Computed values

Q: What does r2SCAN give for neutral V_Zn in calcium gold zinc silicide (Ca2AuZn4Si3) (P-4m2) (Wyckoff position 2g (0, 0.5, 0.86), Zn-rich limit)?
A: The E_form is 0.82 eV.

Task: estimate the r2SCAN result for neutral V_C in Al2CTe (I-42d) (C-rich).
Answer: E_form 2.34 eV

Q: What does r²SCAN+rVV10 give for neutral V_In in indium aluminum antimonide (In3AlSb4) (P-43m) (In-rich)?
A: The E_form is 2.68 eV.

Task: estimate the r2SCAN result for a neutral Mg vacancy in MgNb2O6 (Pbcn) (Mg-rich).
Answer: E_form 9.86 eV

Q: What does r2SCAN give for neutral V_Co in Co-Mn-Sn compound Co2MnSn (Fm-3m) (Co-rich)?
A: The E_form is 0.52 eV.

Q: What does r2SCAN give for neutral V_Sr in tetragonal strontium stannate (Sr-rich) (remark: Another defect let the crystal relax to a form that is 4 meV per atom lower, so the crystal is unstable at 0 K)?
A: The E_form is 9.96 eV.

Q: What does r2SCAN give for neutral V_Cu in CuInSeS (I212121) (Cu-rich)?
A: The E_form is 0.44 eV.

Q: What does r2SCAN give for neutral V_Al in Al4GeO8 (C2/m) (Wyckoff position 4i (0.46, 0, 0.29), Al-rich limit)?
A: The E_form is 12.76 eV.

Task: estimate the r2SCAN result for neutral V_Zr in zirconium titanium oxide (Zr5Ti7O24) (Pc) (Wyckoff 2a, (x, y, z) = (0, 0.08, 0), Zr-rich chemical potentials).
Answer: E_form 14.99 eV

Q: What does r2SCAN give for neutral V_Mn in manganese ruthenium rhodium antimonide (MnRuRhSb) (F-43m) (Mn-rich)?
A: The E_form is 0.91 eV.

Task: estimate the r2SCAN result for neutral V_Ga in barium gallium oxide (BaGa4O7) (P63/m) (in the gallium-rich limit, 4e position at fractional coordinates 0, 0, 0.12).
Answer: E_form 8.90 eV

Task: estimate the r2SCAN result for a neutral F vacancy in MgF2 (Pbcn) (F-rich).
Answer: E_form 7.29 eV